{"compound": "zinc selenide", "system": "H_i-V_Zn complex, charge -1, atom: Se with 1 H at 1.48 Å and 3 Zn at 2.50 to 2.51 Å, 1.5 Å from the defect", "method": "HSE06 ΔSCF on r²SCAN geometries", "remark": "such values missed their lab check, which had only other elements", "binding-energy shift of the Se 3d photoemission peak from its position in the defect-free material [eV]": 0.67}